Q: What does HSE12 give for a free-standing 2D crystal of HfZrTi$_2$Se$_8$?
A: The ionization energy is 5.97 eV.

Task: estimate the HSE06 hybrid DFT result for the (010) face of Al$_3$B$_2$P$_4$As (Cm, No. 8) (5.3 Å thick film).
Answer: mean distance to the nearest neighbour 2.090 Å, distance between the film's outermost nuclei 4.325 Å and shortest distance between two atoms 1.926 Å

Q: What does DFT (PBEsol) give for the (11-20) surface of Fe3Co2Ni2 (R3m) (3.7 Å film)?
A: The density of states within about 0.2 eV of the Fermi level is 1.223 states/eV per atom, the spin polarisation near the Fermi level is -75.54 % and the largest spin moment on one atom is 2.965 μB.

Task: estimate the DFT (PBEsol) result for the (10-10) face of Ca$_2$Pd$_4$InSn (P-3m1, No. 164) (11.8 Å thick film).
Answer: calculated band gap 0.00 eV

Q: What does HSE03 give for the (11-20) face of InGa$_2$BAs$_4$ (R3m, No. 160) (3.9 Å thick film) (remark: doubtful: it includes the strain energy of another functional's geometry)?
A: The surface energy is 0.31 J/m².

Q: What does HSE06 hybrid DFT give for the (10-10) face of Y$_3$Ag$_3$Si$_2$Ge (P-62m, No. 189) (12.1 Å thick film)?
A: The calculated band gap is 0.00 eV.

Q: What does TASK give for Sr$_2$Mg$_4$Sn$_3$Bi (P-4m2, No. 115)?
A: The density of states within about 0.4 eV of the Fermi level is 0.107 states/eV per atom.

Q: What does DFT (PBEsol) give for Mg$_2$Pd$_3$AuZn$_{10}$ (Cm, No. 8)?
A: The volume is 15.0 Å³ per atom.

Q: What does DFT-LDA give for a Bi-for-Si substitution (site 2 of 7) in 21R-SiC (R3m, No. 160) (4.76% Bi doping) (remark: doubtful)?
A: The net spin moment of the cell is 0.250 μB and the largest spin moment on one atom is 0.040 μB.

Task: estimate the mTASK result for Ti$_3$Mn$_3$Cr$_2$ (R-3m, No. 166).
Answer: density of states within about 0.4 eV of the Fermi level 0.875 states/eV per atom

Task: estimate the PET-OMat-S (machine-learned potential) result for Sc$_2$FeAg (P4/mmm, No. 123).
Answer: shear modulus (Hill average) 35.38 GPa, Young's modulus (Hill average) 92.47 GPa, elastic constant C11 155.7 GPa, elastic constant C12 36.18 GPa, elastic constant C13 61.21 GPa and elastic constant C33 96.88 GPa

Q: What does r2SCAN meta-GGA give for an As-for-Cu substitution in Cu$_2$Al$_3$ (P-3m1, No. 164) (1 in every 12 substituted)?
A: The density of states within about 0.4 eV of the Fermi level is 0.252 states/eV per atom.

Task: estimate the DFT (PBEsol) result for the (100) face of SrPdNiSb$_2$ (P4/nmm, No. 129) (9.0 Å thick film).
Answer: density of states within about 0.2 eV of the Fermi level 0.508 states/eV per atom

Q: What does SOGGA give for the (001) face of NaCuF$_3$ (Pnma, No. 62) (8.1 Å thick film) (remark: doubtful: it includes the strain energy of another functional's geometry)?
A: The surface energy is 0.33 J/m².

Q: What does r2SCAN meta-GGA give for Lu substituting for Sc in Sc2Zn3In3 (Pmmm) (1 in 8)?
A: The lattice constant a is 4.271 Å, the lattice constant b is 4.283 Å, the lattice constant c is 8.503 Å, the mean distance from the doped site to its 12 nearest neighbours is 3.049 Å and the change in volume per atom is 0.742 %.

Q: What does PET-MAD-S 1.6 (machine-learned potential) give for a neutral Y-site vacancy in MgYPd$_2$ (P4/mmm, No. 123) (32-atom host supercell, chemical potentials taken from the elemental phases)?
A: The formation energy is 2.24 eV.

Q: What does rVV10 give for Hf$_4$TaSe$_{10}$ (P-3m1, No. 164)?
A: The density of states within about 0.4 eV of the Fermi level is 0.225 states/eV per atom.

Task: estimate the HSE12s result for B$_2$Al$_8$P$_2$Sb$_7$As (Pm, No. 6).
Answer: calculated band gap 0.38 eV

Q: What does r2SCAN meta-GGA give for Ti$_4$Co$_3$IrGe$_4$ (Pm, No. 6)?
A: The density of states within about 0.4 eV of the Fermi level is 0.705 states/eV per atom and the energy of mixing from TiIrGe and TiCoGe in the Pnma structure is 6.345 meV/atom.

Task: estimate the r2SCAN meta-GGA result for the (100) face of HfPtPdCu (I-4m2, No. 119) (5.9 Å thick film).
Answer: density of states within about 0.2 eV of the Fermi level 0.807 states/eV per atom

Task: estimate the v2-sregTM result for the (10-11) face of HfMn$_6$Sn$_6$ (P6/mmm, No. 191) (12.2 Å thick film).
Answer: magnetic moment 1.09 μB per atom

Q: What does HSE06 hybrid DFT give for PbFCl-type BaFI?
A: The calculated widest gap near the Fermi level is 4.883 eV and the calculated gap between filled and empty levels is 4.883 eV.

Q: What does r2SCAN meta-GGA give for Fe substituting for Mo in wolframite-type NiMoO4 (P2/c) (1 in 4) (remark: not the ground state)?
A: The net spin moment of the cell is 10 μB and the largest spin moment on one atom is 2.542 μB.

Task: estimate the DFT (PBEsol) result for monteponite (CdO).
Answer: reflectance at 589 nm 22.91 %, refractive index at 589 nm 2.702, extinction coefficient at 589 nm 0.561 and extinction coefficient at 193 nm 1.566
In the lab, it shows a refractive index of 2.49 (at 670.8 nm, 298 K).